Calculated properties

With r2SCAN+rVV10, we obtain for Ti₅CN₄ (R3̄m, #166) a width of the photon-energy range with indefinite permittivity of 0.00 eV, a C* value in CIELAB colour space of 27, a CIELAB lightness of 65, a CIE a* of 24, a b* value of 13 and a minimum principal-axis plasma energy ħω_p,min of 6.17 eV.
With DFT (r2SCAN), we obtain for the intermetallic Fe₈Ga(001) surface (I4/mmm, #139) a work function φ of 3.90 eV.
Calculations on LaPd4Sn12 (Im-3) with DFT (r2SCAN) yield a G-modulus of 17 GPa and an E of 49 GPa.
Calculations on intermetallic La₇Pd₃ (P6₃mc, #186) with isotropic Eliashberg theory in r2SCAN yield a r2SCAN superconducting transition temperature from isotropic Eliashberg theory including any spin-orbit correction of 3.0 K.
With Boltzmann equation in the hybrid HSE06, we obtain for orthorhombic silver indium sulfide a proportion of lattice thermal conductivity due to interband phonon tunnelling at 300 K (Boltzmann transport, HSE06) of 6.47 %, a κL,max/κL,min at 300 K (HSE06, BTE) of 1.21, a HSE06 Boltzmann-transport lattice thermal conductivity κl along the poorest-conducting direction at 300 K of 1.36 W m-1 K-1, a HSE06 mean relative line width of the phonon modes at 300 K from the Peierls-Boltzmann equation of 2.67 % and an orientation-averaged phonon thermal conductivity at 300 K calculated with the HSE06 hybrid functional of 1.5 W m-1 K-1.
Calculations on Ti2ON2 (P1) with DFT (r2SCAN) yield a ΔHf of -2.13 eV per atom.
With hybrid DFT (HSE06), we obtain for CaSiO3 (C2/c) a computed minimum vertical gap between the valence and conduction bands of 6.59 eV.
With hybrid DFT (HSE06), we obtain for zinc indium selenide (Zn₃In₂Se₆) (R3, #146) a computed energy gap of 1.87 eV.